r²SCAN run on infinite-layer CuSrO2 (P4/mmm), +2.25% [100] uniaxial strain, lateral dimensions fixed finished: mean distance to the nearest neighbour = 2.127 Å, shortest distance from Cu to its first shell of neighbours = 1.953 Å, longest distance from Cu to its first shell of neighbours = 1.997 Å
r²SCAN run on Sn4STe3 (C2/m), on the lattice of Pb4STe3 finished: mean distance to the nearest neighbour = 3.123 Å, mean distance from the Sn site to its 6 nearest neighbours = 3.200 Å
r²SCAN run on Be2SbN3 (Cmc21), at the lattice parameters of Be2PN3 finished: mean distance to the nearest neighbour = 1.671 Å
r²SCAN run on GaAl3N2Bi2 (Cmm2), at the lattice parameters of GaAl3N2Sb2 finished: mean distance to the nearest neighbour = 2.159 Å, mean distance from the Bi site to its 5 nearest neighbours = 2.869 Å
r²SCAN run on NiB (Cmcm), shear strain of +1.5% between the [010] and [100] directions finished: mean distance to the nearest neighbour = 1.934 Å, shortest distance from Ni to its first shell of neighbours = 2.085 Å, longest distance from Ni to its first shell of neighbours = 2.168 Å
r²SCAN run on GaPdZr (P-6m2), at the lattice parameters of NbPdGa finished: mean distance to the nearest neighbour = 2.633 Å, mean distance from the Zr site to its 14 nearest neighbours = 2.892 Å
r²SCAN run on K3BO3 (P63/m), at the lattice parameters of Tl3BO3 finished: mean distance to the nearest neighbour = 1.837 Å, mean distance from the K site to its 3 nearest neighbours = 2.558 Å
r²SCAN run on ε-TiO, +4.5% (0001) biaxial strain, out-of-plane dimension fixed finished: mean distance to the nearest neighbour = 2.067 Å, shortest distance from Ti to its first shell of neighbours = 2.023 Å, longest distance from Ti to its first shell of neighbours = 2.155 Å
HSE run on BeCd2ZnTe4 (R3m), +3% biaxial strain in the (0001) plane, other dimensions held finished: mean distance to the nearest neighbour = 2.666 Å, shortest distance from Be to its first shell of neighbours = 2.435 Å, longest distance from Be to its first shell of neighbours = 2.704 Å
r²SCAN run on RbAgAsCl6 (C2), on the lattice of KAgAsCl6 finished: mean distance to the nearest neighbour = 2.482 Å
r²SCAN run on Hg4ZnSSe4 (Imm2), at the lattice parameters of ZnCd4SSe4 finished: mean distance to the nearest neighbour = 2.569 Å, mean distance from the Hg site to its 4 nearest neighbours = 2.637 Å
r²SCAN run on ZrSc2Al (P4/mmm), at the lattice parameters of MgSc2Zr finished: mean distance to the nearest neighbour = 3.131 Å, mean distance from the Al site to its 12 nearest neighbours = 3.147 Å
r²SCAN run on L12 GaFe3, shear strain of +1.5% between the [001] and [110] directions finished: mean distance to the nearest neighbour = 2.561 Å, shortest distance from Ga to its first shell of neighbours = 2.561 Å, longest distance from Ga to its first shell of neighbours = 2.588 Å
HSE run on PdBaH6 (R-3m), at the lattice parameters of SrPdH6 finished: mean distance to the nearest neighbour = 1.745 Å, mean distance from the Ba site to its 12 nearest neighbours = 2.692 Å
r²SCAN run on α-Zr (P63/mmc), +3% shear strain between [11-20] and [0001] finished: mean distance to the nearest neighbour = 3.152 Å, shortest distance from Zr to its first shell of neighbours = 3.152 Å, longest distance from Zr to its first shell of neighbours = 3.242 Å
HSE06+D3 run on alpha-CF4 (C2/c), at a pressure of 1 GPa finished: mean distance to the nearest neighbour = 1.324 Å, shortest distance from F to its first shell of neighbours = 1.324 Å, longest distance from F to its first shell of neighbours = 1.325 Å
r²SCAN run on Al6P2AsSb3 (P3m1), +3% (11-20) biaxial strain, out-of-plane dimension fixed finished: mean distance to the nearest neighbour = 2.535 Å, shortest distance from As to its first shell of neighbours = 2.534 Å, longest distance from As to its first shell of neighbours = 2.572 Å
HSE run on Mg2GeO4 (Imma), at the lattice parameters of Mg2SiO4 finished: mean distance to the nearest neighbour = 1.831 Å, mean distance from the Ge site to its 4 nearest neighbours = 1.747 Å
r²SCAN run on Mo4TaNb (Cmmm), shear strain of +4.5% between the [100] and [001] directions finished: mean distance to the nearest neighbour = 2.746 Å, shortest distance from Mo to its first shell of neighbours = 2.723 Å, longest distance from Mo to its first shell of neighbours = 2.793 Å
r²SCAN run on NaAg2AsSe4 (I-4), at the lattice parameters of Ag2CuAsSe4 finished: mean distance to the nearest neighbour = 2.415 Å, mean distance from the Na site to its 4 nearest neighbours = 2.628 Å
r²SCAN run on PdSrTe (F-43m), at the lattice parameters of CaPdTe finished: mean distance to the nearest neighbour = 2.881 Å, mean distance from the Sr site to its 4 nearest neighbours = 2.881 Å
r²SCAN run on WSi3C4 (Amm2), -4.5% (001) biaxial strain, out-of-plane dimension fixed finished: mean distance to the nearest neighbour = 1.844 Å, shortest distance from Si to its first shell of neighbours = 1.816 Å, longest distance from Si to its first shell of neighbours = 1.899 Å
r²SCAN run on InGa4AsBi4 (R3m), on the lattice of InGa4AsSb4 finished: mean distance to the nearest neighbour = 2.615 Å, mean distance from the Bi site to its 4 nearest neighbours = 2.693 Å
r²SCAN run on CaF2 (Fm-3m), +3% (110) biaxial strain, out-of-plane dimension fixed finished: mean distance to the nearest neighbour = 2.384 Å, shortest distance from Ca to its first shell of neighbours = 2.384 Å, longest distance from Ca to its first shell of neighbours = 2.422 Å